DFT results

At the LDA level, Ta substituting for V in VAgGa (P4/nmm) (1 in 8) (remark: doubtful: it includes the strain energy of another functional's geometry) shows a ΔE$_{sub}$ of 0.52 eV. At the PBEsol level, substitutional Se on the S site (Se$_{\mathrm{S}}$) (next to 1 Ag, 3 Ba and 2 Bi) in Ag$_{5}$Ba$_{2}$BiS$_{6}$ (C2/m) (1 in 18) shows a ΔE$_{sub}$ of 0.17 eV. According to PBEsol, substitutional As on the Te site (As$_{\mathrm{Te}}$) (site 3 of 8) in ordered Mg$_{0.125}$Cd$_{0.875}$Te (Cm) (1 in 24) has a ΔE$_{sub}$ of 1.44 eV. According to HSE06, substitutional Si on the Sb site (Si$_{\mathrm{Sb}}$) in As$_{3}$Ga$_{2}$In$_{2}$Sb (Fmm2) (1 in 4) has a ΔE$_{sub}$ of 1.39 eV.